Computed values

rev-vdW-DF2 predicts that one W atom filling a single Ta vacancy 3.3 Å beneath the Si-terminated (10-12) facet of TaSi<sub>2</sub> has a nearest-neighbor W–Ta distance of 3.22 angstrom.